Simulation summary

hexagonal WSSe (P-6m2) by PET-OMat-S+D3(BJ) (machine-learned potential) → mean atomic volume 18.7 Å^3/atom
ZrNb5 (P2/m) by ADP (force field) → Hill shear modulus 47.27 GPa, Young's modulus (Voigt–Reuss–Hill average) 125.0 GPa
monoclinic CuGaCl4 (P2/m) by PBE+D3(BJ) → incompressibility 22 GPa
hexagonal Y3CdAlS7 (P63), (0001) plane strained biaxially by +1.5% by r2SCAN → calculated minimum direct band gap 2.778 eV
stannite Cu2ZnGeTe4 by PBE+D3 → elastic stiffness c44 29.68 GPa, Voigt-Reuss-Hill Poisson ratio ν_VRH 0.342, longitudinal sound speed in the polycrystalline material 3.945 km s⁻¹, transverse elastic wave velocity in the polycrystal 1.932 km s⁻¹, θ_D from elastic constants 214.3 K
tetragonal SrCdPF (P4/nmm) by LDA → E_form -1.93 eV atom⁻¹
rhombohedral Zr3CN (R-3), (0001) plane strained biaxially by -2% by PET-OMat-S (machine-learned potential) → strain energy E_s 12.71 meV atom⁻¹, average in-plane stress (tensile positive) -7.179 GPa
trigonal MgZn2O3 (P3m1) by CHGNet 0.3.0 (machine-learned potential) (remark: without LO-TO splitting) → highest Γ-point phonon frequency 551 cm⁻¹
monoclinic FeGeO3 (C2/c) by r2SCAN → net magnetic moment μ 0.80 μ_B/atom
orthorhombic HfZr2GeO8 (Amm2) by r²SCAN+rVV10 → CBM effective mass 0.63 m_e
rhombohedral Ba4VO6 (R-3c) by PBE+U → largest on-site spin moment 0.990 Bohr magnetons
hexagonal BeMnN2 (P63/mmc) by MACE-MPA-0 (machine-learned potential) → E_form -0.28 eV atom⁻¹
monoclinic YAlO3 (C2/m) by PBEsol (remark: doubtful: it includes the strain energy of another functional's geometry) → E_form -3.23 eV atom⁻¹ [measured: YAlO3 (perovskite, Pnma): formation enthalpy = -1813.4 kJ/mol (298 K)]
bcc Ru, under 4 GPa pressure by PBEsol → ρ 12.37 g/cm3, average nearest-neighbour interatomic distance 2.603 Å, min. NN distance for Ru 2.603 Å [measured: Ru (hexagonal, P63/mmc) at ambient pressure: density = 12.3 g/cm³ (298 K)]
tetragonal Li2BiNbO6 (P4/m) by LDA (VWN) → N(E) within ~0.2 eV of E_F 0.030 states/eV per atom
tetragonal Sr2ScNbO6 (P4/mmm) by PBEsol (remark: doubtful) → CBM effective mass 0.42 m_e